compound; case; functional; potential energy relative to the perfect crystal at 2.28 fs [eV]; potential energy relative to the perfect crystal at 3.28 fs [eV]; potential energy relative to the perfect crystal at 4.67 fs [eV]; potential energy relative to the perfect crystal at 6.87 fs [eV]; potential energy relative to the perfect crystal at 10.38 fs [eV]; potential energy relative to the perfect crystal at 15.36 fs [eV]
boron nitride; primary knock-on boron atom, hexagonal BN structure, bonded to 3 N, 192-atom cell at 0 K, at r2SCAN+rVV10's lattice, kicked about 3° off [10-10], 59° from pointing at a bonded neighbour, on a line that passes 0.1 Å from the N atom 2.9 Å ahead, one trajectory after a recoil of 67.5 eV; r2SCAN molecular dynamics; 6.80; 9.13; 14.04; 42.17; 32.30; 33.84